DFT results

Q: What does r2SCAN+rVV10 give for a free-standing (101) film of 6 cation layers cut from tetragonal (P42/nmc) HfO2 (indexed on a 3.6 × 3.6 × 5.2 Å cell, with 2 H2O taken up on each face, doped with 2 Al for Hf and 1 O vacancy per 45 Å² cell, dopants in the middle layers) (remark: not checked against measurements)?
A: The avg. effective CN of Al is 4.05, the average bond length d_avg at the Al site is 1.809 angstrom, the mean Al Bader charge is 2.50 e, the Al–Al nearest-neighbour separation is 5.10 angstrom, the separation of the closest Al–V_O pair is 4.05 angstrom and the bond-vector change averaged over bonds far from the dopants is 0.13 angstrom.